## AuAlS2 in R-3m, -1% biaxial strain in the (0001) plane
r2SCAN results
cell volume per atom: 19 Å³/atom

## SrAl₂Te₄ in P4/nbm, no. 125
AM05 results
cell volume per atom: 33 Å³/atom

## L12 yttrium trialuminide
r2SCAN results
cell volume per atom: 19 Å³/atom

## ordered AlAs₀.₂₅Sb₀.₇₅ in P4̄m2, no. 115, -1% [100] uniaxial strain
r2SCAN results
cell volume per atom: 28 Å³/atom

## Cs2CuAuBr6 in I4/mmm
SOGGA11 results
cell volume per atom: 53 Å³/atom

## Ba₃Sr₃Se₂Te₄ in C2, no. 5
PET-OMat-S (machine-learned potential) results
cell volume per atom: 39 Å³/atom

## Cd₄SSeTe₂ in Cm, no. 8
PBEsol results
cell volume per atom: 30 Å³/atom

## B₄As₃N in P4̄3m, no. 215
PBEsol+D3(BJ) results
cell volume per atom: 11 Å³/atom

## TaW₂B₆ in R3̄m, no. 166
PET-OMAD-S (machine-learned potential) results
cell volume per atom: 9 Å³/atom

## Ta₂V₂WMo in P4mm, no. 99
r2SCAN results
cell volume per atom: 16 Å³/atom

## YRu₂SiP in I4mm, no. 107
r²SCAN+rVV10 results
cell volume per atom: 16 Å³/atom

## B2NP in P-4m2, at 8 GPa
PBEsol results
cell volume per atom: 8 Å³/atom